Simulation summary

crystal & symmetry & case & method & remark & surface energy [J/m²] & measured \\
\hline
FeCoNi & Imm2 & (010) surface, 7.0 Å film & MACE-MPA-0 (machine-learned potential) & - & 2.46 & - \\
NbP & I41md & (110) surface, 8.2 Å film & PET-OMAD-S (machine-learned potential) & - & 2.38 & - \\
intermetallic TiMoAl$_{6}$ & C2/m & (010) face, 7.6-Å-thick slab & EAM (force field) & - & 1.08 & - \\
intermetallic Pt$_{3}$Au & Pm-3m & (111) face, 4.6-Å-thick slab & PBE & - & 1.28 & - \\
Sc$_{2}$S$_{3}$ (discandium trisulfide) & C2/m & (010) face, 10.9-Å-thick slab & vdW-DF-cx & doubtful: it includes the strain energy of another functional's geometry & 0.75 & - \\
rock salt scandium(III) nitride & Fm-3m & (110) face, 6.3-Å-thick slab & AM05 & doubtful: it includes the strain energy of another functional's geometry & 2.77 & - \\
MgZn2S3 & Cm & (010) surface, 17.2 Å film & PBE & doubtful: it includes the strain energy of another functional's geometry & 0.48 & - \\
scandium gallium nitride ScGaN$_{2}$ & P3m1 & (11-20) face, 8.4-Å-thick slab & PET-OMat-S (machine-learned potential) & - & 1.31 & - \\
Al2NP & R3m & (11-20) surface, 3.4 Å film & PBE+D3(BJ) & doubtful: it includes the strain energy of another functional's geometry & 0.73 & - \\
As2 Ga5 P3 & I-4m2 & (100) face, 4.0-Å-thick slab & PBE & - & 0.50 & - \\
Bi1 Se1 Te1 Tl1 & R3m & (11-20) face, 8.7-Å-thick slab & PET-MAD-S 1.6 (machine-learned potential) & - & 0.29 & - \\
alpha-Ga2O3 & R-3c & (0001) surface, 6.8 Å film & LDA & doubtful: it includes the strain energy of another functional's geometry & 1.05 & - \\
TiCuAl2 & Pmn21 & (100) surface, 6.2 Å film & PBEsol & - & 1.74 & - \\
CaH2 & Fm-3m & (110) surface, 11.4 Å film & LDA & doubtful: it includes the strain energy of another functional's geometry & 0.73 & - \\
intermetallic La$_{2}$Ni$_{2}$In & P4/mbm & (100) face, 7.5-Å-thick slab & PBEsol & - & 1.20 & - \\
Al1 In2 N1 P2 & P3m1 & (11-20) face, 3.8-Å-thick slab & LDA & doubtful: it includes the strain energy of another functional's geometry & 0.71 & - \\
Ga3P2As & Cm & (010) surface, 11.7 Å film & LDA & doubtful: it includes the strain energy of another functional's geometry & 0.88 & - \\
L1₁-ordered PtCu & - & (11-20) face, 9.6-Å-thick slab & PBE & - & 1.84 & - \\
zinc blende indium mononitride & - & (110) face, 16.1-Å-thick slab & PBE & - & 1.27 & - \\
Lu (lutecium) & P6$_{3}$/mmc & (0001) face, 16.1-Å-thick slab & CHGNet 0.3.0 (machine-learned potential) & - & 0.69 & - \\
Pd & Fm-3m & (111) surface, 8.9 Å film & r²SCAN+SOC & doubtful: it includes the strain energy of another functional's geometry & 1.54 & Pd (fcc, Fm-3m): mean surface energy 2.1 J/m² \\
CaAu2Cd & Fm-3m & (110) surface, 9.7 Å film & AM05 & - & 0.92 & - \\
Cd3SeTe2 & I-4m2 & (100) surface, 9.0 Å film & AM05 & doubtful: it includes the strain energy of another functional's geometry & 0.26 & - \\
moncheite (platinum ditelluride) & - & (10-10) face, 14.0-Å-thick slab & PET-OMat-S (machine-learned potential) & - & 0.56 & - \\